compound, symmetry, system, method, result
MoMn2B4, No. 71, -, DFT-r2SCAN, "spin polarisation of the current -18 %; lowest plasma frequency of any direction 4.17 eV; highest plasma frequency of any direction 4.76 eV; resistivity times mean free path 11.6 10⁻¹⁶ Ω m²; resistivity times mean free path, along the best axis 10.2 10⁻¹⁶ Ω m²; resistivity times mean free path, along the worst axis 14.1 10⁻¹⁶ Ω m²"
InTiNbO6, No. 77, -, DFT-r2SCAN, net magnetic moment 0.00 μB/atom
Ca2Ac3Ni2N3, No. 65, -, DFT-r2SCAN, density 7.28 g/cm³; energy above competing phases 59 meV/atom; cohesive energy 4.63 eV/atom; states at Fermi level 0.28 per eV per atom
CdP4, P21/c, temperature: 300, "Boltzmann equation in PET-MAD, on a structure that the potential relaxed and DFT didn't", share of the lattice thermal conductivity that is tunnelling between modes at 300 K by the Boltzmann equation in a learned potential 12 %; share of the heat-carrying phonons' scattering that is by four-phonon collisions at 300 K by the Boltzmann equation in a learned potential 14 %; free path beyond which half of the heat is carried at 300 K by the Boltzmann equation in a learned potential 2.7 nm